Calculated properties

Task: estimate the r2SCAN result for CeNi5 (P6/mmm) (at a pressure of 12 GPa, Cccm input geometry) (remark: doubtful: it includes the strain energy of another functional's geometry).
Answer: enthalpy difference with respect to the P6/mmm structure 0.200 meV per atom